First-principles data

formula & symmetry & case & functional & remark & result \\
\hline
Ag3CuIn8 & P422 & neutral Ag interstitial, 24-atom cell & r²SCAN+SOC & - & density of states within about 0.4 eV of the Fermi level 0.324 states/eV per atom \\
Ti5Rh4Pd & P4/mmm & Mg_Ti (site 1 of 3), substitution level 1/20 & DFT (r2SCAN) & - & density of states within about 0.4 eV of the Fermi level 1.084 states/eV per atom \\
TiRh5As & P4/mmm & Ru_Rh (11-fold site), substitution level 1/20 & DFT (r2SCAN) & doubtful: the average over energy may be far from the value at the Fermi level itself, and can even change the other way & density of states within about 0.4 eV of the Fermi level 0.776 states/eV per atom \\
Y4AlSe2 & Cmcm & - & DFT (PBEsol) & - & density of states within about 0.4 eV of the Fermi level 0.682 states/eV per atom; shear modulus (Hill average) 29.79 GPa; Young's modulus (Hill average) 78.33 GPa; Poisson's ratio (Hill average) 0.315; longitudinal speed of sound in a polycrystal 4.679 km/s; transverse speed of sound in a polycrystal 2.432 km/s \\
Nb6PtAg & Pm-3 & Li_Ag, substitution level 1/4 & SG4 & - & density of states within about 0.4 eV of the Fermi level 1.017 states/eV per atom \\
AlB2 & P-3m1 & Nb_Al, substitution level 1/18 & r²SCAN+SOC & - & density of states within about 0.4 eV of the Fermi level 0.107 states/eV per atom \\
HfZrSe2Te2 & P-3m1 & - & r²SCAN+D3(BJ) & - & density of states within about 0.4 eV of the Fermi level 0.151 states/eV per atom \\
Ti3S4Se2 & P3m1 & - & DFT (LDA) & - & density of states within about 0.4 eV of the Fermi level 0.286 states/eV per atom \\
Ta3Ir5 & Pbam & - & LAK & - & density of states within about 0.4 eV of the Fermi level 0.596 states/eV per atom \\
NbW2Mo5 & I4/mmm & neutral Mo vacancy (next to 2 Mo, 2 Nb and 4 W), 32-atom cell & DFT (PBEsol) & - & density of states within about 0.4 eV of the Fermi level 0.567 states/eV per atom \\
Ir2InO6 & P-31m & neutral He interstitial, 27-atom cell & v2-sregTM & - & density of states within about 0.4 eV of the Fermi level 0.574 states/eV per atom; spin polarisation near the Fermi level -16.27 %; net spin moment of the cell 8.692 μB; largest spin moment on one atom 0.843 μB \\
C15 PuPt2 & - & - & GAM & - & density of states within about 0.4 eV of the Fermi level 2.355 states/eV per atom; spin polarisation near the Fermi level 77.48 %; largest spin moment on one atom 5.482 μB \\
IrPdCuGa & F-43m & Sn_Ga, substitution level 1/8 & hybrid DFT (HSE06) & - & density of states within about 0.4 eV of the Fermi level 0.219 states/eV per atom \\
Mg2Sc3Ag3 & P-1 & Mg_Ag^{0} (8-fold site), 32 atoms per supercell & rMS-RPBEl & - & density of states within about 0.4 eV of the Fermi level 0.749 states/eV per atom \\
Pd2AuGa2 & P4/mbm & - & BEEF-vdW & - & density of states within about 0.4 eV of the Fermi level 0.302 states/eV per atom \\
K2VBr6 & Fm-3m & Va_V^{0}, 36 atoms per supercell & mBEEF & - & density of states within about 0.4 eV of the Fermi level 0.361 states/eV per atom; spin polarisation near the Fermi level -86.63 %; net spin moment of the cell 1 μB; largest spin moment on one atom 1.152 μB \\
Pt3Ni5Ge3Si5 & Cm & - & DFT (r2SCAN) & - & density of states within about 0.4 eV of the Fermi level 0.302 states/eV per atom \\
Ti5Sn3 & P63/mcm & As_Sn, 16.7% As-doped & r²SCAN+SOC & - & density of states within about 0.4 eV of the Fermi level 0.815 states/eV per atom \\
Co2PtNi2Al3 & Cmmm & Va_Ni^{0}, 32 atoms per supercell & DFT (r2SCAN) & - & density of states within about 0.4 eV of the Fermi level 0.765 states/eV per atom \\
Hf3Zr5N8 & R-3m & Bi_Zr (site 3 of 3), substitution level 1/10 & DFT (r2SCAN) & - & density of states within about 0.4 eV of the Fermi level 0.314 states/eV per atom \\
TaMoS3Te & P2/m & - & r²SCAN+SOC & - & density of states within about 0.4 eV of the Fermi level 0.437 states/eV per atom \\
Hf3Nb3TiC7 & Cm & neutral C vacancy (site 3 of 7), 42-atom cell & hybrid DFT (HSE06) & - & density of states within about 0.4 eV of the Fermi level 0.179 states/eV per atom \\
Ba3CaRu2O9 & P-3m1 & Fe_Ru, 25% Fe-doped & hybrid DFT (HSE06) & - & density of states within about 0.4 eV of the Fermi level 0.000 states/eV per atom; net spin moment of the cell 0.000 μB; largest spin moment on one atom 2.739 μB \\
ScIn2S4 & Imma & Sn substituting for In (4-fold site), 1 in 8 & BEEF-vdW & - & density of states within about 0.4 eV of the Fermi level 0.284 states/eV per atom \\
CoPdSb2 & P-3m1 & - & HSE12 & - & density of states within about 0.4 eV of the Fermi level 0.396 states/eV per atom \\
Ni3Ge & P63/mmc & Ge_Ni^{0}, 24 atoms per supercell & hybrid DFT (HSE06) & - & density of states within about 0.4 eV of the Fermi level 0.370 states/eV per atom \\
InCoF6 & R-3 & In_i^{0}, 32 atoms per supercell & DFT (r2SCAN) & doubtful: the cells may differ in a second way, such as a distortion that only some of them made, so their differences needn't come from the stated change & density of states within about 0.4 eV of the Fermi level 0.180 states/eV per atom \\
WMo2Al & P42/mmc & Va_Mo^{0}, 32 atoms per supercell & HSEsol & - & density of states within about 0.4 eV of the Fermi level 0.396 states/eV per atom \\
Sc2FeSiGe & C2/m & - & vdW-DF3-opt2 & - & density of states within about 0.4 eV of the Fermi level 0.678 states/eV per atom \\
PtNiCu2Al6 & P3m1 & Si_Al (site 6 of 6), substitution level 1/24 & DFT (PBEsol) & - & density of states within about 0.4 eV of the Fermi level 0.208 states/eV per atom \\
TaNbMo4P6 & P-6m2 & Mo_Ta^{0}, 48 atoms per supercell & hybrid DFT (HSE06) & - & density of states within about 0.4 eV of the Fermi level 0.360 states/eV per atom \\
Nb3CrC4 & Pm-3m & - & DFT (r2SCAN) & - & density of states within about 0.4 eV of the Fermi level 0.329 states/eV per atom; spin polarisation near the Fermi level 6.11 %; largest spin moment on one atom 2.421 μB \\